{"compound": "Sc4SbTe4", "space_group": "C2/m, #12", "system": "uniaxial strain ∥ [001]: +2%, transverse dimensions constant", "method": "r2SCAN+SOC", "density of states within about 0.2 eV of the Fermi energy [states/eV per atom]": 0.338}
{"compound": "Pd4ZnAg2", "space_group": "Immm", "system": "on the lattice of Pd4Ag2Hg", "method": "PBEsol", "density of states within about 0.2 eV of the Fermi energy [states/eV per atom]": 0.633}
{"compound": "Ag5Cu3", "space_group": "I4mm, #107", "method": "LDA", "density of states within about 0.2 eV of the Fermi energy [states/eV per atom]": 0.259}
{"compound": "Fe6BSi2", "space_group": "P-62m, #189", "system": "biaxial ε_∥ = +3%, (0001) plane", "method": "PBEsol", "density of states within about 0.2 eV of the Fermi energy [states/eV per atom]": 0.697, "DOS spin polarization near E_F [%]": -36.54, "maximum local spin moment [Bohr magnetons]": 2.114, "strain energy [meV atom⁻¹]": 18.58, "mean in-plane stress (negative in compression) [GPa]": 9.052}
{"compound": "LaFeCuAl5", "space_group": "Imm2, #44", "system": "+4.5% [001]/[010] shear strain", "method": "optB88-vdW", "density of states within about 0.2 eV of the Fermi energy [states/eV per atom]": 0.524, "strain energy [meV atom⁻¹]": 5.402, "shearing stress (τ) [GPa]": 2.150}
{"compound": "Ti2VPtN", "space_group": "P4/mmm, #123", "system": "biaxial ε_∥ = -1.5%, (110) plane", "method": "OFR2", "density of states within about 0.2 eV of the Fermi energy [states/eV per atom]": 0.589, "strain energy [meV atom⁻¹]": 8.728, "mean in-plane stress (negative in compression) [GPa]": -7.247}
{"compound": "CoNi4", "space_group": "Immm, #71", "system": "with the lattice vectors of RuNi4", "method": "r²SCAN", "density of states within about 0.2 eV of the Fermi energy [states/eV per atom]": 1.135, "DOS spin polarization near E_F [%]": -73.89, "maximum local spin moment [Bohr magnetons]": 2.005}
{"compound": "TiCu4Cd", "space_group": "F-43m, #216", "system": "with the lattice vectors of ZrCu4Cd", "method": "r²SCAN", "density of states within about 0.2 eV of the Fermi energy [states/eV per atom]": 0.367, "VRH shear modulus G [GPa]": 55.58, "isotropic Young's modulus in the Voigt–Reuss–Hill (VRH) scheme [GPa]": 142.5, "single-crystal elastic constant C11 [GPa]": 171.4, "single-crystal elastic constant C12 [GPa]": 77.41, "single-crystal elastic constant C44 [GPa]": 62.16}
{"compound": "AsS", "space_group": "F-43m", "method": "HSE06+D3(BJ)", "density of states within about 0.2 eV of the Fermi energy [states/eV per atom]": 0.521, "average Fermi velocity [10⁵ m/s]": 8.364}
{"compound": "PdAl2", "space_group": "Fm-3m, #225", "system": "-1.5% biaxial (110) strain at constant perpendicular cell length", "method": "r²SCAN", "density of states within about 0.2 eV of the Fermi energy [states/eV per atom]": 0.361, "average Fermi velocity [10⁵ m/s]": 11.16, "strain energy [meV atom⁻¹]": 6.427, "mean in-plane stress (negative in compression) [GPa]": -4.265}
{"compound": "Co2AuSn", "space_group": "P4/mmm", "system": "+2% biaxial strain in the (100) plane", "method": "PBEsol", "density of states within about 0.2 eV of the Fermi energy [states/eV per atom]": 0.855, "average Fermi velocity [10⁵ m/s]": 1.896, "DOS spin polarization near E_F [%]": -65.40, "maximum local spin moment [Bohr magnetons]": 0.691, "strain energy [meV atom⁻¹]": 9.757, "mean in-plane stress (negative in compression) [GPa]": 5.254}
{"compound": "LiPtSn", "space_group": "F-43m, #216", "method": "r2SCAN+rVV10", "density of states within about 0.2 eV of the Fermi energy [states/eV per atom]": 0.435, "average Fermi velocity [10⁵ m/s]": 8.967}
{"compound": "In2ZnN", "space_group": "Cmcm, #63", "system": "+3% [100] uniaxial strain", "method": "N12", "density of states within about 0.2 eV of the Fermi energy [states/eV per atom]": 0.229}
{"compound": "WSn2S6", "space_group": "C2/m, #12", "system": "uniaxial strain ∥ [010]: +2%, transverse dimensions constant", "method": "LDA", "density of states within about 0.2 eV of the Fermi energy [states/eV per atom]": 0.475}
{"compound": "SnHg3Se4", "space_group": "I4/mmm, #139", "method": "LDA", "density of states within about 0.2 eV of the Fermi energy [states/eV per atom]": 0.256}
{"compound": "InGaNSb", "space_group": "P3m1, #156", "system": "under 12 GPa pressure", "method": "r²SCAN", "density of states within about 0.2 eV of the Fermi energy [states/eV per atom]": 0.261}